Crystal, Case, Functional, Remark, Result
gaseous ZrF4(C2H4), name: (ethylene)tetrafluorozirconium, G0W0@ωB97X-D3(BJ)//ωB97X-D3(BJ), not checked against measurements, "binding energy of occupied level 7 (counted from the highest, with levels of like energy grouped) 16.1 eV; binding energy of occupied level 8 (counted from the highest, with levels of like energy grouped) 17.5 eV; binding energy of occupied level 9 (counted from the highest, with levels of like energy grouped) 20.7 eV; binding energy of occupied level 10 (counted from the highest, with levels of like energy grouped) 25.8 eV; binding energy of occupied level 11 (counted from the highest, with levels of like energy grouped) 35.1 eV; binding energy of occupied level 12 (counted from the highest, with levels of like energy grouped) 36.2 eV"
gaseous AsH2(OSiMe3), name: (trimethylsiloxy)arsine, G0W0@ωB97X-D3(BJ)//ωB97X-D3(BJ), -, "binding energy of occupied level 7 (counted from the highest, with levels of like energy grouped) 13.5 eV; binding energy of occupied level 8 (counted from the highest, with levels of like energy grouped) 14.0 eV; binding energy of occupied level 9 (counted from the highest, with levels of like energy grouped) 14.3 eV; binding energy of occupied level 10 (counted from the highest, with levels of like energy grouped) 14.7 eV; binding energy of occupied level 11 (counted from the highest, with levels of like energy grouped) 16.4 eV"
gaseous W(C2H4)(CO)4, name: tetracarbonyl(ethylene)tungsten, G0W0@ωB97X-D3(BJ)//ωB97X-D3(BJ), not checked against measurements, "binding energy of occupied level 7 (counted from the highest, with levels of like energy grouped) 14.5 eV; binding energy of occupied level 8 (counted from the highest, with levels of like energy grouped) 14.6 eV; binding energy of occupied level 9 (counted from the highest, with levels of like energy grouped) 15.1 eV; binding energy of occupied level 10 (counted from the highest, with levels of like energy grouped) 15.2 eV; binding energy of occupied level 11 (counted from the highest, with levels of like energy grouped) 15.8 eV; binding energy of occupied level 12 (counted from the highest, with levels of like energy grouped) 15.9 eV"
gaseous SiCl(NH2)3, name: triaminochlorosilane, G0W0@ωB97X-D3(BJ)//ωB97X-D3(BJ), -, "binding energy of occupied level 7 (counted from the highest, with levels of like energy grouped) 14.5 eV; binding energy of occupied level 8 (counted from the highest, with levels of like energy grouped) 14.9 eV; binding energy of occupied level 9 (counted from the highest, with levels of like energy grouped) 16.7 eV; binding energy of occupied level 10 (counted from the highest, with levels of like energy grouped) 17.2 eV; binding energy of occupied level 11 (counted from the highest, with levels of like energy grouped) 18.1 eV"